Calculated properties

Q: What does HSE give for HfTaGaC (hafnium tantalum gallium carbide) in P-3m1?
A: The energy of formation is -0.75 eV/atom.

Task: estimate the SevenNet-l3i5 (machine-learned potential) result for GdCuMnGe₂ (gadolinium copper manganese germanide) in I-4m2.
Answer: volume 17.5 Å³/atom